Crystal & Case & Theory & Remark & Shortest bond length O-Ge (to the surface) [Å] & Longest bond length O-Ge (to the surface) [Å] & Height above the adsorbate-free surface's top heavy atom [Å] \\
\hline
bare Ge(100), with buckled dimers (p(2×2)) & O atom (bonded to 3 Ge of the surface) of reacted O2 (split into 2 × O (on Ge)), coverage 0.78 per nm² & r2SCAN+rVV10 & other products may be lower & 1.86 & 1.97 & -2.2 \\